DFT results

With r²SCAN+D4, we obtain for Bi2Ge3Se6 in Cm (element: Ge) a Vzz(Ge) of -4.00 10²¹ V/m², a Ge quadrupolar asymmetry parameter ηQ of 0.21, a quadrupole coupling of ⁷³Ge of 18.95 MHz and a frequency of ⁷³Ge's highest NQR line of 3.15 MHz.